Calculated properties

Co (0001)–PbO (001) (litharge structure) interface by r2SCAN+rVV10 => film–substrate separation 2.55 angstrom
amorphous SiO2/largely crystalline HfO2 stack with an Nb–Li oxide layer, 75% Nb and 25% Li by r2SCAN with HSE06's opening (remark: a learned potential made the glass) => calculated slab energy gap (Ec − Ev) 4.111 eV
GeSe (100) [Pnma]/CuInO2 (11-20) [R-3m] heterostructure by r2SCAN+rVV10 with HSE06 band edges => valence-band offset (GeSe minus CuInO2) 0.63 eV, conduction-band offset (GeSe minus CuInO2) 0.28 eV
I-42d AgInS2(103) on I-42d AgAlS2(103) by r2SCAN+rVV10 with dielectric-dependent hybrid r2SCAN band edges (remark: not checked against measurements) => valence-band offset (AgInS2 minus AgAlS2) 0.50 eV, conduction-band offset (AgInS2 minus AgAlS2) -1.54 eV
Co2FeAl (100) [Fm-3m] deposited on SrSnO3 (010) [Pnma] by r2SCAN+rVV10 => shortest distance across the interface 1.91 angstrom, interface dipole Δ 0.15 eV
SrMg2N2 (10-11) [P-3m1]/CdS (11-20) [P6_3mc] heterostructure by r2SCAN+rVV10 with HSE06 band edges => valence-band offset (SrMg2N2 minus CdS) 1.74 eV, conduction-band offset (SrMg2N2 minus CdS) 2.49 eV
NiSi deposited on c-BN (110) by r2SCAN with HSE06 band edges (remark: this method failed its lab check) => n-type Schottky barrier height 2.92 eV, p-type Schottky barrier height 2.87 eV
monolayer ZrS3 on Ir(100) by r2SCAN+rVV10 with HSE06 band edges (remark: the sheet didn't stay whole; this method failed a lab check: a barrier's change between two contacts, against spectra) => n-type Schottky barrier height 0.306 eV, p-type Schottky barrier height 1.718 eV
RbBr (100) [Fm-3m] deposited on RhF3 (10-14) [R-3c] by r2SCAN+rVV10 => work of separation 0.94 J/m^2, shortest distance across the interface 2.45 angstrom, interface dipole Δ -3.15 eV
NiSb (10-10) [P6_3/mmc] deposited on Ho (0001) [P6_3/mmc] by r2SCAN+rVV10 => work of separation 2.79 J/m^2, shortest distance across the interface 2.89 angstrom, Φ(NiSb) − Φ(Ho) 1.37 eV
amorphous Ta1O1.82N0.45 on InP by r2SCAN (remark: a learned potential made the glass; this method failed its lab check) => insulator mass density ρ 7.367 g/cc, gate dielectric optical permittivity ε_opt 4.704
Tm2O3 (110) [Ia-3]/LaAlO3 (11-20) [R-3c] heterostructure by r2SCAN+rVV10 with HSE06 band edges (remark: 4f levels left out) => valence-band offset (Tm2O3 minus LaAlO3) 0.51 eV, conduction-band offset (Tm2O3 minus LaAlO3) 0.91 eV
Ga2AsP (100) [P-4m2] [zincblende (110)]/Ba3P14 (010) [P2_1/c] heterostructure by r2SCAN+rVV10 with HSE06 band edges => valence-band offset (Ga2AsP minus Ba3P14) 1.49 eV, conduction-band offset (Ga2AsP minus Ba3P14) 0.82 eV
Sc3InN (100) [Pm-3m] deposited on Y2BiO2 (001) [I4/mmm] by r2SCAN+rVV10 => work of separation 2.30 J/m^2, shortest distance across the interface 2.93 angstrom, Φ(Sc3InN) − Φ(Y2BiO2) -1.66 eV
NiS (02-21) [R3m] deposited on SiC2N4 (110) [Pn-3m] by r2SCAN+rVV10 => shortest distance across the interface 1.98 angstrom, interface dipole Δ 0.03 eV
Fm-3m Al(100) on Pm-3m Mg3NF3(100) by r2SCAN+rVV10 (remark: this method failed a lab check: work of separation) => work of separation 0.91 J/m^2